Formula, Space group, System, Functional, Result
LiTiO2, R3m, -, TPSS, average DOS within approximately ±0.2 eV of the Fermi level 0.397 states/eV per atom; Fermi velocity averaged over the Fermi surface 3.827 10⁵ m/s
MoWN2, P-6m2, "+2.4% biaxial strain in the (10-10) plane, other dimensions held", r2SCAN meta-GGA, average DOS within approximately ±0.2 eV of the Fermi level 0.562 states/eV per atom
CrBr2, P-3m1, -, DFT-LDA, average DOS within approximately ±0.2 eV of the Fermi level 1.248 states/eV per atom; Fermi velocity averaged over the Fermi surface 1.391 10⁵ m/s; spin polarization around the Fermi energy 100 %; largest single-site spin moment (m_max) 4.061 μ_B
TaSi2C3, P3m1, -, vdW-DF2, average DOS within approximately ±0.2 eV of the Fermi level 0.332 states/eV per atom
NiW, P4/mmm, +1.2% [100]/[001] shear strain, rSCAN, average DOS within approximately ±0.2 eV of the Fermi level 0.849 states/eV per atom; strain energy 0.914 meV per atom; shear stress 1.903 GPa
In3Al2N4Sb, Cm, -, r2SCAN meta-GGA, average DOS within approximately ±0.2 eV of the Fermi level 0.102 states/eV per atom
HfZr2TaSi4, Pmmm, -, DFT (PBEsol), average DOS within approximately ±0.2 eV of the Fermi level 0.499 states/eV per atom
beta-WP2, -, +1.12% [100]/[010] shear strain, DFT (PBEsol), average DOS within approximately ±0.2 eV of the Fermi level 0.181 states/eV per atom; strain energy 0.764 meV per atom; shear stress 1.517 GPa